{"formula": "pristine (0001) face of the α polymorph of Al₂O₃", "case": "ordered monolayer of the phosphonic acid C6H2F5O3P (R-PO(OH)2 → RPO3H* + H*, R = pentafluorophenyl, H* on a surface anion), packing density 3.41 molecules/nm², 2 per supercell", "xc": "r2SCAN+rVV10 on rev-vdW-DF2 geometries", "remark": "this kind of calculation missed its lab check; such changes were mostly too negative; protons moved, so the layer isn't quite the equation's product; includes a rearrangement of the surface", "change in work function after coating, taken as the vacuum-level step with band bending neglected [eV]": 1.37}
{"formula": "hydroxylated (001)-oriented monoclinic ZrO₂ surface with 7.5 × 10¹⁴ bridging OH/cm²", "case": "band of the antisymmetric Zr-O stretch of OH bonded to two Zr (2 modes per cell) at the reacting site after the step O-H* + HfCl4 → O-HfCl3* + HCl, lateral cell size 1.1 nm²", "xc": "rev-vdW-DF2", "remark": "such values missed their lab check in r2SCAN+rVV10; the product may have lower forms; less sure, as it couples to atoms that were held", "intensity-weighted band centre (harmonic) [1/cm]": 523}
{"formula": "extra rhodium atom in amorphous SiOₓ where x = 1.75", "case": "charge +2, Fermi level at the gap centre, ⟨lowest-energy site⟩ averaged over the simulation cells", "xc": "PBEsol on r2SCAN geometries", "remark": "not checked against measurements; the glass is a bond-switching model", "solution energy relative to bulk Rh [eV]": 6.15, "formation energy with μ_Rh set to the energy of an isolated Rh atom [eV]": -0.53}
{"formula": "SiCl4 adsorbed on Ni(111)", "xc": "rev-vdW-DF2", "ΔZPE_ads [eV]": 0.01, "total net Bader charge summed over the adsorbate atoms [e]": -0.03, "Δφ on adsorption at 0.85 nm² per adsorbate [eV]": -0.43, "highest harmonic wavenumber of the adsorbate [1/cm]": 595}